First-principles data

r²SCAN+rVV10 gives BiNiTe (P3m1) a 450 nm reflectance of 59 %, a 550 nm reflectance of 64 %, a 633 nm reflectance of 59 % and a 650 nm reflectance of 59 %.